Calculated properties

In the lab, unstrained BaTiO3 (Pm-3m) shows a band gap of 3.41 eV (thermal gap from high-temperature equilibrium conductivity (above 600 C), conductivity minimum vs PO2). GW (G0W0@LDA) predicts that cubic BaTiO3 (space group Pm-3m) (under biaxial strain of -0.75% in the (110) plane) has a calculated electronic band gap of 3.1 eV.